Computed values

| Compound | Case | Functional | Remark | Highest-frequency H vibrational mode (harmonic) [1/cm] | Bader charge of the hydrogen atom [e] |
|---|---|---|---|---|---|
| hydrogen interstitial (H_i) in amorphous In2O3 | charge -1, with H bonded to In at 1.86 Å, In at 1.92 Å, and 2.47 Å from the nearest O | r²SCAN | a learned potential made the glass; this method's wavenumbers just missed their lab check | 1560 | -0.45 |
| H interstitial in amorphous In-Ga-Zn-O (In:Ga:Zn = 1:1:2) | charge -1, with H bonded to Ga at 1.72 Å, Zn at 2.18 Å, In at 2.18 Å, and 2.41 Å from the nearest O | r²SCAN | a learned potential made the glass; this method's wavenumbers just missed their lab check | 1376 | -0.49 |
| O vacancy holding one H in amorphous Ga-Zn oxide (Ga:Zn = 2:1) | charge +1, with H bonded to Ga at 1.60 Å, and 2.49 Å from the nearest O | r²SCAN | a learned potential made the glass; this method's wavenumbers just missed their lab check | 1796 | -0.45 |
| H at an interstitial site in amorphous In-Ga oxide (In:Ga = 1:2 at. ratio) | charge -1, with H bonded to In at 1.75 Å, In at 1.98 Å, and 2.38 Å from the nearest O | r²SCAN | a learned potential made the glass; this method's wavenumbers just missed their lab check | 1797 | -0.40 |
| H interstitial in amorphous In-Ga-Zn-O (In:Ga:Zn = 3:2:1) | charge -1, with H bonded to Zn at 1.81 Å, In at 1.88 Å, and 2.38 Å from the nearest O | r²SCAN | a learned potential made the glass; this method's wavenumbers just missed their lab check | 1410 | -0.42 |
| H interstitial in amorphous InGaZnO4 (cooling rate 270 K/ps) | charge -1, with H bonded to Ga at 1.55 Å, and 2.71 Å from the nearest O | r²SCAN | a learned potential made the glass; this method's wavenumbers just missed their lab check | 1920 | -0.38 |
| H at an interstitial site in amorphous Ga-Zn oxide (Ga:Zn = 5:1 at. ratio) | charge -1, with H bonded to Ga at 1.55 Å, and 2.67 Å from the nearest O | r²SCAN | a learned potential made the glass; this method's wavenumbers just missed their lab check | 1938 | -0.40 |
| H at an interstitial site in amorphous In-Sn oxide (In:Sn = 9:1 at. ratio) | charge -1, with H bonded to In at 1.91 Å, In at 1.99 Å, and 2.41 Å from the nearest O | r²SCAN | a learned potential made the glass; this method's wavenumbers just missed their lab check | 1462 | -0.46 |
| H at an interstitial site in amorphous Ga-Zn oxide (Ga:Zn = 1:1 at. ratio) | charge -1, with H bonded to Zn at 1.66 Å, Zn at 1.69 Å, and 2.58 Å from the nearest O | r²SCAN | a learned potential made the glass; this method's wavenumbers just missed their lab check | 1703 | -0.43 |
| H interstitial in amorphous In-Ga-Zn-O (In:Ga:Zn = 3:1:2) | charge -1, with H bonded to Ga at 1.56 Å, Zn at 2.13 Å, and 2.59 Å from the nearest O | r²SCAN | a learned potential made the glass; this method's wavenumbers just missed their lab check | 1897 | -0.39 |
| one H atom captured in an O vacancy in a-InGaZnO_x (In:Ga:Zn = 5:1:6) | charge -1, with H bonded to In at 1.81 Å, In at 2.19 Å, and 2.65 Å from the nearest O | r²SCAN | a learned potential made the glass; this method's wavenumbers just missed their lab check | 1508 | -0.42 |
| H at an interstitial site in amorphous In-Zn oxide (In:Zn = 1:5 at. ratio) | charge -1, with H bonded to Zn at 1.62 Å, In at 2.07 Å, and 2.56 Å from the nearest O | r²SCAN | a learned potential made the glass; this method's wavenumbers just missed their lab check | 1509 | -0.42 |
| interstitial H in amorphous In-Ga-Zn oxide (In:Ga:Zn = 4:1:1) | charge -1, with H bonded to In at 1.83 Å, Zn at 2.11 Å, and 2.58 Å from the nearest O | r²SCAN | a learned potential made the glass; this method's wavenumbers just missed their lab check | 1471 | -0.45 |
| one H atom captured in an O vacancy in a-InGaZnO_x (In:Ga:Zn = 2:1:2) | charge -1, with H bonded to Ga at 1.52 Å, In at 2.15 Å, and 2.23 Å from the nearest O | r²SCAN | a learned potential made the glass; this method's wavenumbers just missed their lab check | 2129 | -0.39 |
| one H atom captured in an O vacancy in a-InGaZnO_x (In:Ga:Zn = 2:3:1) | charge -1, with H bonded to Ga at 1.65 Å, Zn at 1.72 Å, and 2.53 Å from the nearest O | r²SCAN | a learned potential made the glass; this method's wavenumbers just missed their lab check | 1740 | -0.45 |
| H at an interstitial site in amorphous In-Zn oxide (In:Zn = 2:1 at. ratio) | charge -1, with H bonded to Zn at 1.64 Å, Zn at 1.75 Å, and 2.58 Å from the nearest O | r²SCAN | a learned potential made the glass; this method's wavenumbers just missed their lab check | 1555 | -0.42 |
| O vacancy holding one H in amorphous In-Zn oxide (In:Zn = 1:2) | charge -1, with H bonded to Zn at 1.63 Å, Zn at 1.70 Å, and 2.48 Å from the nearest O | r²SCAN | a learned potential made the glass; this method's wavenumbers just missed their lab check | 1539 | -0.45 |
| H interstitial in amorphous In-Ga-Zn-O (In:Ga:Zn = 1:3:6) | charge -1, with H bonded to Zn at 1.63 Å, Zn at 1.72 Å, and 2.50 Å from the nearest O | r²SCAN | a learned potential made the glass; this method's wavenumbers just missed their lab check | 1616 | -0.43 |
| interstitial H in amorphous In-Ga-Zn oxide (In:Ga:Zn = 3:1:1) | charge -1, with H bonded to Zn at 1.70 Å, In at 1.88 Å, and 2.49 Å from the nearest O | r²SCAN | a learned potential made the glass; this method's wavenumbers just missed their lab check | 1647 | -0.48 |
| O vacancy holding one H in amorphous In-W oxide (In:W = 14:1) | charge +1, with H bonded to W at 1.78 Å, and 2.41 Å from the nearest O | r²SCAN | a learned potential made the glass; this method's wavenumbers just missed their lab check | 1696 | -0.42 |
| one H atom captured in an O vacancy in a-InSnZnO_x (In:Sn:Zn = 3:1:2) | charge -1, with H bonded to Zn at 1.73 Å, Zn at 1.75 Å, Zn at 1.92 Å, and 2.80 Å from the nearest O | r²SCAN | a learned potential made the glass; this method's wavenumbers just missed their lab check | 1419 | -0.48 |
| H interstitial in amorphous In-Ga-Zn-O (In:Ga:Zn = 5:1:3) | charge -1, with H bonded to In at 1.88 Å, In at 1.91 Å, and 2.29 Å from the nearest O | r²SCAN | a learned potential made the glass; this method's wavenumbers just missed their lab check | 1426 | -0.43 |
| O vacancy holding one H in amorphous In-Ga oxide (In:Ga = 1:5) | charge -1, with H bonded to Ga at 1.68 Å, Ga at 1.71 Å, and 2.50 Å from the nearest O | r²SCAN | a learned potential made the glass; this method's wavenumbers just missed their lab check | 1686 | -0.48 |
| one H atom captured in an O vacancy in a-InGaZnO_x (In:Ga:Zn = 2:1:1) | charge -1, with H bonded to Zn at 1.66 Å, In at 1.98 Å, and 2.42 Å from the nearest O | r²SCAN | a learned potential made the glass; this method's wavenumbers just missed their lab check | 1396 | -0.46 |
| one H atom captured in an O vacancy in a-InGaZnO_x (In:Ga:Zn = 10:1:1) | charge +1, with H bonded to In at 1.96 Å, In at 2.26 Å, In at 2.35 Å, and 2.69 Å from the nearest O | r²SCAN | a learned potential made the glass; this method's wavenumbers just missed their lab check | 1073 | -0.51 |
| an O vacancy holding one H in amorphous In-Zn oxide (In:Zn = 1:3) | charge +1, with H bonded to Zn at 1.68 Å, Zn at 1.72 Å, and 2.74 Å from the nearest O | r²SCAN | a learned potential made the glass; this method's wavenumbers just missed their lab check | 1423 | -0.45 |
| H at an interstitial site in amorphous In-Ga oxide (In:Ga = 2:1 at. ratio) | charge -1, with H bonded to Ga at 1.57 Å, and 2.52 Å from the nearest O | r²SCAN | a learned potential made the glass; this method's wavenumbers just missed their lab check | 1816 | -0.44 |
| one H atom captured in an O vacancy in a-InGaZnO_x (In:Ga:Zn = 1:4:1) | charge +1, with H bonded to Ga at 1.62 Å, Zn at 1.76 Å, and 2.64 Å from the nearest O | r²SCAN | a learned potential made the glass; this method's wavenumbers just missed their lab check | 1774 | -0.47 |
| H at an interstitial site in amorphous Ga-Zn oxide (Ga:Zn = 1:5 at. ratio) | charge -1, with H bonded to Zn at 1.57 Å, Zn at 1.67 Å, and 2.54 Å from the nearest O | r²SCAN | a learned potential made the glass; this method's wavenumbers just missed their lab check | 1892 | -0.41 |